La3CBi [Pm-3m] was studied in SOGGA, where its density of states within about 0.4 eV of the Fermi level equals 0.725 states/eV per atom, its shear modulus (Hill average) equals 41.17 GPa, its Young's modulus (Hill average) equals 102.5 GPa, its elastic constant C11 equals 137.8 GPa, its elastic constant C12 equals 31.59 GPa and its elastic constant C44 equals 34.70 GPa.
Within MS-B86bl, Nb2Zr2CN [P4mm] is found to have a density of states within about 0.4 eV of the Fermi level of 0.665 states/eV per atom.
Within r2SCAN, intermetallic La3Rh2CuIn3 [P31m] is found to have a lattice constant a of 7.604 Å and a lattice constant c of 4.160 Å.
The (10-11) surface of Cr2Mn [P-3m1] (9.9 Å film) was studied in PBEsol, where its density of states within about 0.2 eV of the Fermi level equals 1.312 states/eV per atom.